formula; space group; case; functional; remark; result; measured
CaSiN₂ (calcium silicon nitride); I4̄2d; (110) face, 7.4 Å slab; HSEsol; -; computed min. direct gap 3.811 eV; bulk CaSiN2 (orthorhombic, Pbca): optical gap = 4.16 eV (powder, diffuse reflection spectrum)
Au₂SiTe₄; I4̄2m; (101) face, 15.6 Å slab; r2SCAN+SOC; -; electronic DOS in a window of about ±0.2 eV centered on the Fermi energy 0.573 states/eV per atom; -
K2CuCoH6; -; (11-20) film, about 11 Å thick (on the ordered crystal's own axes), with F for the outermost H; HISS; -; VBM depth below vacuum 5.75 eV; -
CoAuNa₂O₄; Amm2; (010) face, 3.6 Å slab; r2SCAN meta-GGA; not the ground state; "mean NN distance 1.944 Å; film thickness (nucleus to nucleus) 1.530 Å; shortest interatomic contact 1.817 Å"; -
MnRb₂I₆; Fm3̄m; -; DFT (PBEsol); -; E_form -1.03 eV atom⁻¹; -
BaLaTe2; R-3m; (11-20) surface, 4.6 Å film; r2SCAN+rVV10; -; electronic DOS in a window of about ±0.2 eV centered on the Fermi energy 0.947 states/eV per atom; -
NiHgF6; R-3; Ga substituting for Hg, 1 in 4; HSE06 hybrid DFT; doubtful: it includes the strain energy of another functional's geometry; substitution energy -4.52 eV; -
Rh4PdAl5; P4/mmm; (110) surface, 4.2 Å film; SG4; -; electronic DOS in a window of about ±0.2 eV centered on the Fermi energy 0.616 states/eV per atom; -
KMnCl₃ (potassium manganese chloride); I4/mcm; S replacing Cl (2-fold site), 1 out of 24; r2SCAN+rVV10; -; "total spin moment ms of the cell 1 Bohr magnetons; largest single-site spin moment (m_max) 4.484 Bohr magnetons"; -
Al₄Co₃FeMn₄; I4mm; -; MACE-MPA-0 (machine-learned potential); -; incompressibility 162 GPa; -
SnLa₄Se₃; I4/mmm; -; DFT (PBEsol); -; incompressibility 68 GPa; -
SnInAuZr; Pmmm; neutral Au vacancy, 32-atom cell, chemical potentials of the pure elements; r2SCAN+SOC; doubtful: it includes the strain energy of another functional's geometry; E_form 0.85 eV; -
Ga₄InP₄As; Cm; (010) face, 3.9 Å slab; r2SCAN meta-GGA; -; computed electronic band gap 2.11 eV; -
Sn3Ge5Si4; Cm; Sb substituting for Sn (next to 3 Ge and 1 Sn), 1 in 9; TPSS; doubtful: it includes the strain energy of another functional's geometry; substitution energy 0.31 eV; -
InTi₄MgN₂; P6̄m2; (112̄0) face, 6.1 Å slab; PBEsol+DMFT; -; "largest long-lived d-shell local moment in the paramagnetic state 0.281 Bohr magnetons; largest instantaneous d-electron local moment 1.594 Bohr magnetons; mass enhancement factor 1.233"; -
rock-salt scandium monoselenide; -; -; r2SCAN meta-GGA; -; electronic DOS in a window of about ±0.4 eV centered on the Fermi energy 0.633 states/eV per atom; -